Simulation summary

Q: What does DFT (r2SCAN) give for Ge at the Σ5 (001) twist grain boundary in bcc Mo (substituting on the most open Mo site, one solute atom per 0.99 nm²) (remark: this method missed its lab check)?
A: The E_seg relative to a substitutional site in bulk Mo (negative if bound) is -0.30 eV.